r²SCAN+D3(BJ) gives neutral Zr on the Hf site in monoclinic ZrHfSe3Te (C2/m) (36-atom cell) a mean outward displacement of first-shell atoms from the defect site of 0.020 Å and a greatest distance moved by any host atom of 0.023 Å.
r²SCAN predicts that a neutral Fe monovacancy in tetragonal Ni2PtFe (P4/mmm) (32-atom cell) has a mean outward displacement of first-shell atoms from the defect site of -0.013 Å and a greatest distance moved by any host atom of 0.037 Å.